SrIrZn3 in P4/nmm, no. 129, recoil-free γ-ray resonance absorption by iridium-193 by r²SCAN => iridium quadrupole splitting Δ -1.76 mm/s, Vzz at the Ir nucleus -11.4 ×10²¹ V/m², EFG asymmetry parameter η at the Ir site 0.00
NiRh4Ir4 in I4/mmm, 193Ir Mössbauer spectrum by r²SCAN => iridium quadrupole splitting Δ -0.86 mm/s, Vzz at the Ir nucleus -5.15 ×10²¹ V/m², EFG asymmetry parameter η at the Ir site 0.70
Ti2Cr3Fe in R-3m by r2SCAN + SOC => μ_orb of Ti (spins ∥ [1 −1 0.18]) -0.003 μ_B, μ_orb of Cr (spins ∥ [1 −1 0.18]) -0.009 μ_B, μ_orb of Fe (spins ∥ [1 −1 0.18]) 0.031 μ_B, μ_orb of Ti (spins ∥ [−0.39 0.39 1]) -0.007 μ_B, μ_orb of Cr (spins ∥ [−0.39 0.39 1]) -0.007 μ_B, μ_orb of Fe (spins ∥ [−0.39 0.39 1]) 0.029 μ_B
HfTi2Fe3 in P4/mmm by r2SCAN + SOC => local orbital moment on Ti for spin quantisation along the c axis -0.008 μ_B, μ_orb of Ti (spins ∥ [110]) -0.008 μ_B
BaSr4Au2O8 in I4/mmm, V on Sr's site by r2SCAN with HSE06 band edges => ΔEb (classical, nonradiative hole capture, q = 0) 0.50 eV
NiS(10-11) on Nb2O5(100) by r2SCAN+rVV10 (remark: this method failed a lab check: work of separation) => work per unit area to separate the interface into two free surfaces 0.64 J m⁻²
Y2PtAu in Amm2, 197Au Mössbauer spectrum by r²SCAN => gold quadrupole splitting Δ -2.01 mm/s, Vzz at the Au nucleus -17.0 ×10²¹ V/m², EFG asymmetry parameter η at the Au site 0.85
Fm-3m PbS(110) on Fd-3m Gd2Ti2O7(110) by r2SCAN+rVV10 with HSE06 band edges (remark: 4f levels left out; this method missed its lab check) => conduction band offset ΔEc (positive if lower in the substrate) -1.28 eV
Co2Pt in C2/m, no. 12 by r2SCAN + SOC => magneto-crystalline anisotropy energy density K_MCA 1.21 MJ/m³, magnetic anisotropy energy (MAE) 0.14 meV per magnetic atom, μ₀H_K 2.3 T, dimensionless magnetic hardness (κ) 0.92, BH_max limit 362 kJ/m³
Mg3CrI8 in C2/m, no. 12 by r2SCAN + SOC => μ_orb of Cr (spins ∥ [0.16 0 1]) 0.024 μ_B
WFeRuZn in F-43m, no. 216 by r2SCAN + SOC => local orbital moment on Ru for spin quantisation along the c axis 0.033 μ_B, orbital moment μL of Ru for spins parallel to the a axis 0.023 μ_B
Y6Ge3S14 in P3 by HSE06 + SOC => undoped Seebeck coefficient at 900 K in the density-of-states scattering model -983 μV K⁻¹
Ba4Bi2O in I4mm, no. 107, hydrogen in an interstitial position (H_i) by DD-RSH-CAM => (1+/1−) level relative to the valence band maximum 0.66 eV, (1+/1−) level's depth below the conduction band minimum 0.45 eV
YZrFe6B4 in Pmmm, no. 47 by r2SCAN + SOC => orbital moment μL of Zr for spins parallel to the a axis -0.012 μ_B, orbital moment μL of Y for b-axis magnetisation -0.014 μ_B, orbital moment μL of Zr for b-axis magnetisation -0.023 μ_B
NiPd5Au2 in Pbam, no. 55 by r2SCAN + SOC => magneto-crystalline anisotropy energy density K_MCA 0.065 MJ/m³, magnetic anisotropy energy (MAE) 0.049 meV per magnetic atom
MoFe2P12 in Pbcn, no. 60, missing phosphorus atom (v_P), site 8d at 0.17 0.02 0.8 by HSE (remark: further charges may be stable) => acceptor ionization energy (0/1−) 0.43 eV, (0/1−) level's depth below the conduction band minimum 0.21 eV